Simulation summary

- C22H18CuEr2N2O18 [#2]: r2SCAN+rVV10 elastic constant (C24) 2.6 GPa, elastic constant (C25) 4.1 GPa, elastic constant (C26) 3.0 GPa, elastic constant (C34) 2.5 GPa, elastic constant (C35) 11.3 GPa, elastic constant (C36) 3.1 GPa
- Pd2PtSn [#216]: r²SCAN interband ε2 (3 eV) 8.3, interband ε2 (5 eV) 7.8